First-principles data

At the v2-sregTM level, Ru$_{7}$Al in Fm$\bar{3}$m (lattice parameters set to Co$_{7}$Al values) shows a D(E) averaged from about 0.2 eV below to about 0.2 eV above E$_{F}$ of 0.814 states/eV per atom. According to PBEsol, Au$_{4}$Ga$_{3}$Sb$_{3}$ in P3m1 has a mean atomic volume of 21.7 A^3/atom. According to PBEsol, Pd2In3 in P-3m1 (-2% biaxial strain in the (10-10) plane) (remark: doubtful) has a strain energy of 9.558 meV/atom. According to r2SCAN+SOC, CaSnS$_{3}$ in Cmcm has a heat of formation of -1.23 eV/atom.